First-principles data

We ran PBEsol on InGa2AlS6 (R3) and found that its electron band mass is 0.11 m₀.

When MgZn2O3 (magnesium zinc oxide) (P3m1) (+0.75% biaxial strain in the (0001) plane) is calculated with PBE+D3(BJ), the energy difference ΔE with respect to the unstrained lattice is 0.953 meV atom⁻¹ and the average of the two in-plane principal stresses (tension taken as positive) is 1.816 GPa.